Crystal & Case & Functional & Remark & Bader effective charge of oxygen in the ground state [e] & Bader atomic charge q(O) in the core-hole final state, hole charge counted [e] \\
\hline
amorphous HfO2 surface at a coverage of 6.7 OH per nm² & surface O atom (bonded to Hf, and to Zr of the adsorbate; level with the adsorbate-free surface's top heavy atom) beside the adsorbed product of the step O-H* + ZrCp(NMe2)3 → O-Zr(C5H5)(NMe2)2* + HNMe2, at a coverage of 0.84/nm² & r²SCAN on r²SCAN+rVV10 geometries & one small patch, and a learned potential made the glass; the product may have lower forms & -1.22 & -0.74 \\